Computed values

[HSE06] Sr2ScSbO6 (space group C2/m) (remark: doubtful): reciprocal of the direction-averaged inverse hole effective mass = 1.835 m_e
[PBEsol] Ti6Al2C (space group P-62m): DOS near E_F (about ±0.2 eV) = 0.730 states/eV per atom, arithmetic mean of the Voigt and Reuss shear moduli = 96.32 GPa, Young's modulus (Voigt–Reuss–Hill average) = 235.4 GPa, elastic stiffness coefficient c11 = 256.1 GPa, elastic stiffness coefficient c12 = 74.69 GPa, elastic stiffness coefficient c13 = 90.58 GPa
[r2SCAN] VW (space group Fd-3m): DOS near E_F (about ±0.2 eV) = 0.917 states/eV per atom, mean magnitude of the group velocity on the Fermi surface = 5.025 10⁵ m/s
[HSE06] ε-Co3N, -0.75% uniaxial strain along [0001] (remark: doubtful): strain energy E_s = 0.193 meV/atom, σ_uniaxial (tensile > 0) = -0.759 GPa
[MEAM (force field)] CrMn2Ni (space group Fm-3m): B_0 = 160 GPa
[PBEsol] ordered Cs1.5Rb0.5AuBi (space group Pm): minimum optical phonon frequency ω_min at the Γ point (imaginary modes negative) = 20.87 cm-1
[PET-OMat-S (machine-learned potential)] TiRu5 (space group Cmmm) (remark: without LO-TO splitting): highest Γ-point phonon frequency = 239 cm-1
[HSE06] Sr2IrCd (space group Cm), +2.25% biaxial strain in the (001) plane, other dimensions held: theoretical electronic band gap = 0.00 eV
[PBEsol] ordered InGa0.5Al0.5O3 (space group P-6m2), +0.8% biaxial strain in the (0001) plane: strain energy E_s = 1.376 meV/atom, mean biaxial stress (tension positive) = 2.447 GPa
[r2SCAN] CuNbO3 (space group C2/m), -1% biaxial strain in the (001) plane: strain energy E_s = 0.896 meV/atom, mean biaxial stress (tension positive) = -1.073 GPa
[PBEsol] CaMg2WO6 (space group R3): volume per atom = 11.5 Å³ per atom
[HSE06] AgAu2Al (space group P63/mmc): minimum optical phonon frequency ω_min at the Γ point (imaginary modes negative) = 48.73 cm-1
[PBEsol] BaBi2O4 (space group Cmcm) (remark: without LO-TO splitting): highest Γ-point phonon frequency = 500 cm-1
[HSE06+D3] Li2TiCl6 (space group R-3), on the lattice of Li2HfCl6 (remark: without LO-TO splitting): highest Γ-point phonon frequency = 380 cm-1
[HSE06] Mo2Ru4IrAl (space group R-3m): theoretical electronic band gap = 0.00 eV
[B1WC] Ga4NAs2Sb (space group I-42m), at 0.5 GPa: theoretical electronic band gap = 1.25 eV